Calculations on substitutional Ti on the Al site paired with substitutional Si on the Al site (Ti_Al–Si_Al) in wurtzite AlN (P63mc, no. 186) (charge 0, spin 1, about C1 symmetry, nucleus: Al with 4 N at 1.84 to 1.90 Å, 3.16 Å from the atom with the most spin) with r2SCAN on HSE06 geometries (remark: the isotropic part lacks core polarization) yield a ²⁷Al isotropic hyperfine coupling constant of 12.0 MHz and a ²⁷Al anisotropic hyperfine constant b (A∥ = a + 2b) of 0.78 MHz.